DFT results

1. Br1 Ge1 I1 (space group Pnma, No. 62): DFT-r2SCAN theoretical E_g^dir 2.40 eV
2. Hg3Ga2S2Br4 (space group Pnnm): DFT-HSE06 theoretical E_g^dir 2.94 eV
3. SbAsO4 (space group I41/amd): DFT-HSE06 theoretical E_g^dir 3.88 eV
4. Ge1 La1 Li1 Se4 (space group Ama2, No. 40): DFT-HSE06 theoretical E_g^dir 2.10 eV